Simulation summary

Q: What does HSE06-D3(BJ) on r²SCAN+rVV10 geometries give for an antiparallel bilayer of boron phosphide midway between Ab Ba and Ab Cb stacking (stacking written from the bottom layer up, anion sites capitalized) (remark: not checked against measurements; sensitive to the layer spacing, which this method didn't relax)?
A: The energy relative to Ab Ba stacking is -22.02 meV per unit cell.